Calculated properties

Calculations on Ba2Ga4Al [P21/m] with DFT (r2SCAN) yield a mean interband ε″ (800–2500 nm) of 35. Calculations on Co6RhPt [P-6m2] with DFT (r2SCAN) yield a mean interband ε″ (800–2500 nm) of 36. Calculations on LaMnNiSi$_{2}$ [I$\bar{4}$m2] with DFT (r2SCAN) yield a mean interband ε″ (800–2500 nm) of 19. With DFT (r2SCAN), we obtain for LaRhSi [P2$_{1}$/c] a mean interband ε″ (800–2500 nm) of 28. With DFT (r2SCAN), we obtain for ScHf3Zr3N8 [R-3m] a mean interband ε″ (800–2500 nm) of 0.44. Calculations on orthorhombic tungsten hemicarbide with DFT (r2SCAN) yield a mean interband ε″ (800–2500 nm) of 50. Calculations on Ti5Mn [P4/mmm] with DFT (r2SCAN) yield a mean interband ε″ (800–2500 nm) of 45. With DFT (r2SCAN), we obtain for Zr$_{5}$RhSb$_{3}$ [P6$_{3}$/mcm] a mean interband ε″ (800–2500 nm) of 34. Calculations on MgRh2Ge2 [I4/mmm] with DFT (r2SCAN) yield a mean interband ε″ (800–2500 nm) of 21. Calculations on Co3AuSi6 [R-3m] with DFT (r2SCAN) yield a mean interband ε″ (800–2500 nm) of 21. With DFT (r2SCAN), we obtain for Pt5CuSi [P4/mmm] a mean interband ε″ (800–2500 nm) of 41. Calculations on Ca2Rh2Sn [Immm] with DFT (r2SCAN) yield a mean interband ε″ (800–2500 nm) of 19. With r²SCAN+rVV10, we obtain for SrSb$_{3}$ [C2/m] a mean interband ε″ (800–2500 nm) of 9.2. Calculations on Pd2Zn [P-3m1] with DFT (r2SCAN) yield a mean interband ε″ (800–2500 nm) of 43. With DFT (r2SCAN), we obtain for Ba$_{2}$Pt$_{6}$ZnGe [C2/m] a mean interband ε″ (800–2500 nm) of 25. Calculations on MgSc$_{6}$S$_{8}$ [Fm$\bar{3}$m] with DFT (r2SCAN) yield a mean interband ε″ (800–2500 nm) of 2.4. Calculations on Y2AuSi3 [Fmmm] with DFT (r2SCAN) yield a mean interband ε″ (800–2500 nm) of 22. Calculations on La$_{2}$IrCu [P4/mmm] with DFT (r2SCAN) yield a mean interband ε″ (800–2500 nm) of 28. Calculations on Ca3Cu2Ge3 [Cmcm] with DFT (r2SCAN) yield a mean interband ε″ (800–2500 nm) of 15. With r²SCAN+rVV10, we obtain for Y3InSe2 [Immm] a mean interband ε″ (800–2500 nm) of 21. Calculations on Y2Cu2Ag [P4/mbm] with DFT (r2SCAN) yield a mean interband ε″ (800–2500 nm) of 36. With DFT (r2SCAN), we obtain for ScNbSnC [P6$_{3}$mc] a mean interband ε″ (800–2500 nm) of 23. With DFT (r2SCAN), we obtain for BaAlGe [P63/mmc] a mean interband ε″ (800–2500 nm) of 7.1. With DFT (r2SCAN), we obtain for ScPt$_{6}$Sn [P4/mmm] a mean interband ε″ (800–2500 nm) of 26.